First-principles data

[r²SCAN] BeZnS2 (P-4m2), +1.5% uniaxial strain along [001]: mean transverse strain ε_trans = -0.499 %